formula  system  method  net Bader charge on the adsorbate [e]  work function change on adsorption (one adsorbate per 1.77 nm²) [eV]  highest harmonic wavenumber of the adsorbate [cm-1]
Rh(acac)(CO) adsorbed on Al/Rh-terminated RhAl(110)  acac: acetylacetonate  rev-vdW-DF2  -1.54  -0.48  3065